First-principles data

Ag4TeSe2S3 (C2/m) by WC → reflectance at 589 nm 56.21 %, refractive index at 589 nm 2.644, extinction coefficient at 589 nm 3.297, refractive index at 193 nm 1.207, extinction coefficient at 193 nm 1.651
NbW3Se7Te (P3m1), Ta_W defect (site 1 of 3), 1 out of 9 by HSE06+D3(BJ) → density of states within about 0.4 eV of the Fermi level 0.274 states/eV per atom
ScHf3Zr2 (P-62m), neutral Zr vacancy, 48-atom cell by GGA-PBEsol → density of states within about 0.4 eV of the Fermi level 0.962 states/eV per atom
BaLaNi2As2 (P-3m1) by MACE-MPA-0 (machine-learned potential) → shear modulus (Hill average) 37.20 GPa, Young's modulus (Hill average) 94.67 GPa, elastic constant C11 131.1 GPa, elastic constant C12 52.39 GPa, elastic constant C13 39.75 GPa, elastic constant C33 104.7 GPa
CdHgSeTe (Cm) by HSE06 → computed widest gap near the Fermi level 0.491 eV, computed gap between filled and empty levels 0.491 eV
W2MoS4Te2 (Cm), free-standing 2D crystal, 2-layer by SG4 (remark: doubtful) → ionization energy 3.70 eV
LaY3Si4 (Cm) by r2SCAN+rVV10 → density of states within about 0.4 eV of the Fermi level 0.571 states/eV per atom
Ba2Ca2PBiO (I4mm), Vac_P^{0} defect, 35-atom supercell, referenced to the pure elements by r²SCAN → formation energy 4.03 eV